Calculated properties

Compound; Space group; Method; Result
MgAg4Sn; F-43m; SevenNet-0 (machine-learned potential); "polycrystalline shear modulus in the Voigt-Reuss-Hill approximation 17.24 GPa; VRH-averaged elastic modulus E 47.88 GPa; C11 87.17 GPa; C12 64.10 GPa; C44 22.56 GPa"
ZrTaTi2Ge2Si6; C2; PET-OMat-S (machine-learned potential); "polycrystalline shear modulus in the Voigt-Reuss-Hill approximation 97.18 GPa; VRH-averaged elastic modulus E 235.1 GPa; Poisson's ratio (Hill) 0.209; longitudinal sound velocity v_l (polycrystalline) 6.575 km s⁻¹; aggregate shear-wave velocity V_S 3.986 km s⁻¹; Debye temperature Θ_D from the average sound velocity 526.9 K"